Calculated properties

A neutral Ti vacancy (V_Ti) (5-fold site) in hexagonal Ti5P3 (P63/mcm) (supercell of 32 atoms) was studied in r²SCAN, where its mean outward shift of the defect site's first shell of neighbours equals -0.015 Å and its largest shift of a host atom equals 0.089 Å.
Within r2SCAN+rVV10, a neutral Si vacancy (V_Si) (6-fold site) in hexagonal Co6ZrSi4 (P-6m2) (33-site supercell, all Δμ = 0 relative to the elemental phases) (remark: doubtful) is found to have a formation energy of 3.16 eV.